Computed values

When a ScTi2N(0 1 0) slab in Cmmm, no. 65 (Ti-terminated, with ScN beneath) is calculated with r2SCAN meta-GGA, the isotropic part of the surface stress tensor (positive for tension) is -0.3 N/m.